Simulation summary

1. Au₂P₃ (C2/m, #12), (111) surface plane, top layer Au, then P and, on the other side, top layer P, then P and Au: r2SCAN average surface energy 0.68 J/m², average of the principal surface stresses (mean of both faces, tension positive) 0.5 N/m
2. Sc₈RhPd₂ (C2/m, #12), (001) surface plane, top layer a half layer of ScPd, then Sc: r2SCAN average surface energy 1.48 J/m², average of the principal surface stresses (mean of both faces, tension positive) 1.7 N/m